Calculated properties

## AgBiO2 (space group P21/m), (001) surface
DFT-r2SCAN results
surface energy: 0.15 J/m2

## wolframite-type ZnMoO₄, (010) surface
r2SCAN+rVV10 results
surface energy: 0.62 J/m2

## HfNb₃ (space group #71), (112) surface
DFT-r2SCAN results
surface energy: 2.04 J/m2

## V₆Fe₇ (space group #166), (011̄5) surface
DFT-r2SCAN results
surface energy: 2.63 J/m2

## SbB3O6 (space group C2), (111) surface
r2SCAN+rVV10 results
surface energy: 0.79 J/m2

## Hf₂Ge (space group #140), (101) surface
r2SCAN+rVV10 results
surface energy: 2.37 J/m2

## SrAg₂GeS₄ (space group #23), (010) surface
DFT-r2SCAN results
surface energy: 0.30 J/m2

## TiAs2 (space group Pnnm), (211) surface
DFT-r2SCAN results
surface energy: 0.96 J/m2

## Sr2Pt3 (space group Cmce), (021) surface
DFT-r2SCAN results
surface energy: 0.97 J/m2

## Ba₃BiN (space group #194), (213̄0) surface
DFT-r2SCAN results
remark: perhaps lowered by a distortion
surface energy: 0.54 J/m2

## HgGaSbTe (space group #160), (011̄5) surface
DFT-r2SCAN results
surface energy: 0.37 J/m2

## La₂Al₂Sn (space group #127), (210) surface
DFT-r2SCAN results
surface energy: 0.87 J/m2

## AlSb15Br48 (space group Cm), (11-1) surface
r2SCAN+rVV10 results
surface energy: 0.17 J/m2

## CaYAlO4 (space group Cmcm), (101) surface
DFT-r2SCAN results
surface energy: 1.42 J/m2

## YPd₂Ga (space group #62), (100) surface
DFT-r2SCAN results
surface energy: 1.43 J/m2

## Cs3(SeH)Se (space group P21/c), (010) surface
r2SCAN+rVV10 results
surface energy: 0.23 J/m2

## CaZr(BO₃)₂ (space group #148), (101̄7) surface
DFT-r2SCAN results
surface energy: 0.88 J/m2

## ordered Mg₀.₂₅Zn₀.₇₅Se (space group #121), (110) surface
DFT-r2SCAN results
surface energy: 0.45 J/m2

## NdFeO3 (space group Pnma), (100) surface
DFT-r2SCAN results
surface energy: 1.24 J/m2

## zircon-type LuPO₄, (310) surface
DFT-r2SCAN results
surface energy: 1.00 J/m2

## TbAg₈Al₄ (space group #139), (110) surface
DFT-r2SCAN results
surface energy: 1.21 J/m2

## Ti₃Mn₂Rh (space group #164), (101̄0) surface
DFT-r2SCAN results
surface energy: 2.23 J/m2

## La₅CuAg₄ (space group #123), (111) surface
DFT-r2SCAN results
surface energy: 0.88 J/m2

## KBiCu₂S₃ (space group #2), (11̄0) surface
r2SCAN+rVV10 results
surface energy: 0.46 J/m2